DFT results

Calculations on monoclinic Co<sub>2</sub>Rh<sub>5</sub>Pt<sub>2</sub> (space group C2/m, no. 12) with r²SCAN yield a shortest Co–Rh distance of 2.62 angstrom, a shortest Pt–Pt bond length of 2.64 angstrom and a shortest Rh–Rh bond length of 2.65 angstrom.
Calculations on tetragonal C<sub>10</sub>H<sub>8</sub>CdN<sub>2</sub>O<sub>4</sub>S (space group P-42<sub>1</sub>m, no. 113) with r2SCAN+rVV10 yield a m<sub>e</sub>* (∥ ab) of 7.2 m_e and an electron effective mass along the c axis of 13 m_e.